compound	space group	functional	remark	result
SrZnIn2Pb	I4mm	GGA-PBEsol	-	calculated E_g 0.0 eV
ZnInPO	Pmc2_1	DFT-LDA	doubtful: it includes the strain energy of another functional's geometry	heat of formation -0.8 eV per atom